orthorhombic MgGeN$_{2}$ (Pna2$_{1}$, orthorhombic) (temperature: 300, mass of: Mg, mass: 72.6) was studied in Boltzmann equation in r²SCAN, with Mg's mass set to 72.6, where its mean lattice thermal conductivity at 300 K by the Boltzmann equation in r2SCAN, with one element's mass changed equals 51.63 W/(m K), its lattice thermal conductivity in its best direction at 300 K by the Boltzmann equation in r2SCAN, with one element's mass changed equals 53.19 W/(m K), its lattice thermal conductivity in its worst direction at 300 K by the Boltzmann equation in r2SCAN, with one element's mass changed equals 50.10 W/(m K), its ratio of the best direction's lattice thermal conductivity to the worst's at 300 K by the Boltzmann equation in r2SCAN, with one element's mass changed equals 1.06, its mean lattice thermal conductivity with one isotope of each element at 300 K by the Boltzmann equation in r2SCAN, with one element's mass changed equals 57.61 W/(m K) and its mean width of the phonons, as a share of their frequency, at 300 K by the Boltzmann equation in r2SCAN, with one element's mass changed equals 0.54 %.

Within Boltzmann equation in r²SCAN+rVV10, with Sn's mass set to 72.6, CdIn2SnAs4 (I-42m) (temperature: 300, mass of: Sn, mass: 72.6) (remark: without scattering by electrons) is found to have a mean lattice thermal conductivity at 300 K by the Boltzmann equation in r2SCAN, with one element's mass changed of 10.93 W/(m K), a lattice thermal conductivity in its best direction at 300 K by the Boltzmann equation in r2SCAN, with one element's mass changed of 11.10 W/(m K), a lattice thermal conductivity in its worst direction at 300 K by the Boltzmann equation in r2SCAN, with one element's mass changed of 10.58 W/(m K), a ratio of the best direction's lattice thermal conductivity to the worst's at 300 K by the Boltzmann equation in r2SCAN, with one element's mass changed of 1.05, a mean lattice thermal conductivity with one isotope of each element at 300 K by the Boltzmann equation in r2SCAN, with one element's mass changed of 11.00 W/(m K) and a lattice thermal conductivity along a at 300 K by the Boltzmann equation in r2SCAN, with one element's mass changed of 11.10 W/(m K).

Within Boltzmann equation in r²SCAN, with Hf's mass set to 232, half-Heusler HfRhSb (temperature: 300, mass of: Hf, mass: 232.0) is found to have a mean lattice thermal conductivity at 300 K by the Boltzmann equation in r2SCAN, with one element's mass changed of 15.20 W/(m K), a lattice thermal conductivity in its best direction at 300 K by the Boltzmann equation in r2SCAN, with one element's mass changed of 15.20 W/(m K), a lattice thermal conductivity in its worst direction at 300 K by the Boltzmann equation in r2SCAN, with one element's mass changed of 15.20 W/(m K), a ratio of the best direction's lattice thermal conductivity to the worst's at 300 K by the Boltzmann equation in r2SCAN, with one element's mass changed of 1.00, a mean lattice thermal conductivity with one isotope of each element at 300 K by the Boltzmann equation in r2SCAN, with one element's mass changed of 15.34 W/(m K) and a mean width of the phonons, as a share of their frequency, at 300 K by the Boltzmann equation in r2SCAN, with one element's mass changed of 0.51 %.

Within Boltzmann equation in r²SCAN+rVV10, with Se's mass set to 32.1, SiAsSe (P-1, triclinic) (temperature: 300, mass of: Se, mass: 32.1) is found to have a mean lattice thermal conductivity at 300 K by the Boltzmann equation in r2SCAN, with one element's mass changed of 7.51 W/(m K), a lattice thermal conductivity in its best direction at 300 K by the Boltzmann equation in r2SCAN, with one element's mass changed of 14.34 W/(m K), a lattice thermal conductivity in its worst direction at 300 K by the Boltzmann equation in r2SCAN, with one element's mass changed of 1.34 W/(m K), a ratio of the best direction's lattice thermal conductivity to the worst's at 300 K by the Boltzmann equation in r2SCAN, with one element's mass changed of 10.69, a mean lattice thermal conductivity with one isotope of each element at 300 K by the Boltzmann equation in r2SCAN, with one element's mass changed of 7.60 W/(m K) and a mean width of the phonons, as a share of their frequency, at 300 K by the Boltzmann equation in r2SCAN, with one element's mass changed of 0.94 %.